DFT results

DFT-PBEsol run on trigonal ordered Hf1.5Zr0.5GaC (space group P3m1) finished: atomic volume = 16.1 Å³ per atom